First-principles data

Task: estimate the PBEsol (partly with r2SCAN force constants) + T-matrix and Boltzmann transport result for Sb on C's site in 4H-SiC (P63mc) (4H polytype, hexagonal (h) C site, charge +1, no free-carrier scattering, 1e20 defects/cm³) (remark: the same calculation in r2SCAN missed its lab check on dopants that give free carriers; the defect's scattering is probably a little low; from a small supercell, whose images affect the defect strongly).
Answer: κ_lat perpendicular to c at 300 K 142 W m-1 K-1 and κ_ph(300 K) along c 128 W m-1 K-1